Calculations on a 5-atom zinc nucleus on the clean RuAl(110) surface (minimum-energy configuration found, non-reacted with the surface) with RPBE (remark: the same calculation in r2SCAN+rVV10 missed its lab check; a larger cell may hold a lower, longer shape) yield an energy cost of splitting off one atom as an isolated adatom of 0.26 eV.
Calculations on a 4-atom Mg cluster on bare InP(110) (lowest form found, unreacted with the surface) with DFT-PBEsol (remark: the same calculation in r2SCAN+rVV10 missed its lab check; may include a change of the surface itself; the intact adatom is only metastable; a much lower form may have been missed; rests on an intact structure that is metastable against reacting with the surface; the flat form isn't level) yield an energy cost of splitting off one atom as an isolated adatom of -0.78 eV.